compound & space group & theory & remark & saturation current density [A/cm²] \\
\hline
AgBi$_3$O$_6$ & P2/m & a photodiode's simulation (drift-diffusion, with HSE06's gap and carriers and r²SCAN's spectrum) & for evenly absorbed light, since the calculation absorbs none & 237.1 \\